Calculated properties

A surface Cu atom (bonded to 9 Cu, and to N of the adsorbate; 0.1 Å above the adsorbate-free surface's top heavy atom; one of 2 alike) beside intact adsorbed NH2 on clean Cu(111) (θ = 1.14 nm⁻²) was studied in RPBE ΔSCF on r²SCAN+rVV10 geometries, where its binding energy of the Cu 2p3/2 photoemission line (zero at the Fermi level, calibrated using one measured line) equals 932.52 eV and its ΔBE(Cu 2p3/2) vs. the substrate peak equals -0.29 eV.